Computed values

| Formula | Symmetry | System | Method | Remark | Result |
|---|---|---|---|---|---|
| (100) Mo1 N2 W1 surface | Pmm2, #25 | 12.8 Å film | PBEsol | - | electron work function 4.5 eV |
| B3 N1 P2 | Cmc2_1, #36 | - | MACE-MPA-0 (machine-learned potential) | - | bulk modulus B_0 155 GPa |
| Cd3 S2 Se1 | Imm2, #44 | Br_S, 1 in 10 | MACE-MPA-0+D3(BJ) (machine-learned potential) | - | substitution energy 0.1 eV |
| Br2 Cl1 Tl3 | P-6m2, #187 | neutral Tl_i, under -2.4% of biaxial strain in the (0001) plane (on the ordered crystal's own axes), 24-atom cell, from the pure elements | MACE-MPA-0 (machine-learned potential) | - | defect formation energy 0.8 eV |
| Ga7AsSb6 | Cm | S substituting for Sb (site 3 of 6), 1 in 18 | r²SCAN | doubtful | near-Fermi-level density of states (DOS, window half-width ≈ 0.4 eV) 0.086 states/eV per atom |
| phenacite-type germanium nitride | - | Al_Ge, 1 in 12 | HSE06+D3(BJ) | - | calculated largest gap near E_F 2.478 eV; calculated energy of the lowest unoccupied state relative to the highest occupied state 0.000 eV; net spin magnetisation per cell 1 Bohr magnetons; maximum local spin moment 0.225 Bohr magnetons |
| Cu1 Ga1 Ge2 O6 | R3, #146 | neutral V_Ge (site 1 of 2), 40-atom cell, from the pure elements | MACE-MPA-0 (machine-learned potential) | - | defect formation energy 1.5 eV |
| Sc2InN3 | C2/m | (100) surface, 9.5 Å film | LDA | - | surface formation energy 2.4 J m-2 |